Calculated properties

ordered Ba0.5Sr1.5MgAs1.5P0.5 (space group Cm, No. 8) by WC (remark: doubtful: it includes the strain energy of another functional's geometry) => E_mix (ref. BaSr3Mg2As4 and BaSr3Mg2P4, both Cm) -3.118 meV per atom